Computed values

1. α-cristobalite SiO2(101) with 2.4 OSiMe3 and 2.4 OH per nm², C atom (in C6H10; bonded to 2 C, and to Si of the surface) of reacted 3-hexyne (turned into C7H13 (with CH3 from the slab, on Si)), coverage 0.61 per nm²: PBEsol ΔSCF on r2SCAN+rVV10 geometries (remark: its lab check passed, but had no case like this; one of several forms of this termination; other products may be lower) BE(C 1s) relative to E_vac of the surface prior to adsorption (single-line experimental calibration) 288.37 eV
2. Ru(0001) (clean surface), C atom (bonded to 3 H and Ga, and to Ru of the surface; one of 3 alike) of intact adsorbed GaMe3, coverage 0.99 per nm²: PBEsol ΔSCF on r2SCAN+rVV10 geometries (remark: its lab check passed, but had no case like this; at best metastable, as a reacted form is lower) C 1s BE (vs. EF, one-point calibration to experiment) 283.47 eV
3. hydroxylated (-111) surface of monoclinic HfO2 with 2.3 terminal and 2.3 bridging OH groups per nm², C atom (in C13H17Hf; bonded to 3 H and C; one of 2 alike) of the adsorbed product of the step O-H* + Hf(MeCp)2Me(OMe) → O-Hf(MeCp)2Me* + MeOH, coverage 0.76 per nm²: PBEsol ΔSCF on r2SCAN+rVV10 geometries (remark: its lab check passed, but had no case like this; the product may have lower forms) BE(C 1s) relative to E_vac of the surface prior to adsorption (single-line experimental calibration) 289.71 eV